Within Boltzmann equation in PET-MAD, on a structure that the potential relaxed and DFT didn't, Ir$_2$CaP$_2$ (P3$_2$21, #154) (temperature: 300) is found to have a wave-like tunneling fraction of κ$_L$ at room temperature from the Boltzmann transport equation with a machine learning potential of 14.47 %, a proportion of heat-carrying phonon scattering due to 4-phonon interactions at room temperature (Peierls-Boltzmann equation, machine-learning force field) of 4.3 %, a phonon mean free path at which the normalized cumulative κ$_L$ reaches 0.5 (BTE with an MLFF, T = 300 K) of 13.1 nm, an aa component of the lattice thermal conductivity tensor at room temperature (phonon Boltzmann equation, ML interatomic potential) of 0.73 W/(m K), a κ$_L$ along b at room temperature (BTE, MLIP) of 0.73 W/(m K) and a κ$_L$ along c at room temperature (MLIP-BTE) of 2.10 W/(m K).